Simulation summary

SrSnPb2 [#123]; SCAN (remark: doubtful: it includes the strain energy of another functional's geometry); energy relative to the composition-weighted average of SrPb3 and SrSn3 in their Pm-3m forms: 7.733 meV/atom